Simulation summary

Mg2CdZnO4 (Pm), +1% biaxial strain in the (001) plane
functional: DFT-PBEsol
lowest Γ-point phonon frequency excluding acoustic modes (imaginary reported as negative): 78.56 cm⁻¹

Se (elemental selenium) (P3<sub>1</sub>21, no. 152)
functional: DFT (LDA)
electron band mass: 0.08 m_0

CdZnSSe (P3m1, no. 156), +2% biaxial strain in (0001), no Poisson relaxation
functional: DFT-PBE
remark: doubtful
one-third of the trace of the high-frequency dielectric tensor: 6.818

δ-Al<sub>3</sub>Ni<sub>2</sub> (P-3m1, no. 164)
functional: DFT-PBE
V/N: 13.9 Å^3/atom